Sr3Pb5O8 (I4mm) (on the lattice of Ba3Pb5O8) was studied in r2SCAN, where its theoretical bandgap energy equals 2.02 eV.

BiGa2FeO6 (R3) (on the lattice of BiIn2FeO6) was studied in LDA, where its theoretical bandgap energy equals 0.18 eV.

SrO (P6_3/mmc, hexagonal) (biaxial ε∥ = -2%, (11-20) plane) was studied in TASK, where its theoretical bandgap energy equals 4.60 eV. When unstrained SrO (NaCl type, Fm-3m) is measured, the band gap is 6.0 eV (approximate).

Within PBEsol, Cs2SnCl2At2 (I4/mmm, tetragonal) (P = 2 GPa) is found to have a theoretical bandgap energy of 1.04 eV.